Calculated properties

At the HISS level, a B-on-N antisite in zinc-blende boron nitride (net spin 0 μB at charge +2 and 1 μB at charge +1) (remark: a lower electronic state was found; the spin is unsure; such barriers missed their lab check, and real ones can be far lower) shows a classical h⁺ capture barrier (CCD curve crossing, q_initial = +1) of 0.04 eV and a nonradiative hole capture barrier in the Marcus approximation, charge state +1 before capture of 0.05 eV.
At the DD-r2SCAN level, Tc replacing Ti in rutile (titania) (net spin 3 μB at charge 0 and 2 μB at charge -1) (remark: depends on the cell's size; from an extrapolated curve; such barriers missed their lab check, and real ones can be far lower) shows a classical thermal barrier for electron capture from the 1D configuration-coordinate model, starting charge state 0 of 0.05 eV and a Marcus-theory energy barrier to electron capture, initial charge 0 of 0.05 eV.
According to HISS, F on O's site next to Sn on Si's site in α-quartz SiO2 (space group P3221) (net spin 1 μB at charge 0 and 0 μB at charge -1, in a metastable form at charge -1) (remark: it has rearranged away from the named sites; such barriers missed their lab check, and real ones can be far lower) has a classical thermal barrier for electron capture from the 1D configuration-coordinate model, starting charge state 0 of 1.28 eV and a Marcus-theory energy barrier to electron capture, initial charge 0 of 0.88 eV.
At the r²SCAN level, an O interstitial defect adjacent to a lattice vacancy in diamond-cubic germanium (space group Fd-3m) (net spin 1 μB at charge -1 and 0 μB at charge -2) (remark: from an extrapolated curve; such barriers missed their lab check, and real ones can be far lower) shows a classical h⁺ capture barrier (CCD curve crossing, q_initial = -2) of 0.27 eV.
According to HISS, C on Si's site next to a vacancy of N in beta-Si3N4 (space group P63/m) (on the N site with 3 Si neighbours at a mean 1.73 Å, net spin 1 μB at charge 0 and 0 μB at charge -1, in a metastable form at charge -1) (remark: such barriers missed their lab check, and real ones can be far lower) has a classical thermal barrier for electron capture from the 1D configuration-coordinate model, starting charge state 0 of 0.14 eV, a Marcus-theory energy barrier to electron capture, initial charge 0 of 0.05 eV and a nonradiative hole capture barrier in the Marcus approximation, charge state -1 before capture of 2.02 eV.
According to HSE06, interstitial N adjacent to Fe replacing Ga in wurtzite gallium(III) nitride (net spin 4 μB at charge +2 and 3 μB at charge +1) (remark: may be a broken-symmetry spin state; such barriers missed their lab check, and real ones can be far lower) has a classical h⁺ capture barrier (CCD curve crossing, q_initial = +1) of 0.11 eV and a nonradiative hole capture barrier in the Marcus approximation, charge state +1 before capture of 0.13 eV.
At the r²SCAN level, a Na interstitial defect adjacent to Au on a lattice site in diamond cubic elemental silicon (space group Fd-3m) (net spin 1 μB at charge +1 and 0 μB at charge 0) (remark: the spin is unsure; from an extrapolated curve; such barriers missed their lab check, and real ones can be far lower) shows a classical h⁺ capture barrier (CCD curve crossing, q_initial = 0) of 0.01 eV and a nonradiative hole capture barrier in the Marcus approximation, charge state 0 before capture of 0.01 eV.
According to HISS, Ti replacing Zn in zinc-blende ZnSe (space group F-43m) (net spin 1 μB at charge +1 and 2 μB at charge 0) (remark: such barriers missed their lab check, and real ones can be far lower) has a classical thermal barrier for electron capture from the 1D configuration-coordinate model, starting charge state +1 of 0.97 eV, a Marcus-theory energy barrier to electron capture, initial charge +1 of 0.90 eV, a classical h⁺ capture barrier (CCD curve crossing, q_initial = 0) of 0.71 eV and a nonradiative hole capture barrier in the Marcus approximation, charge state 0 before capture of 0.66 eV.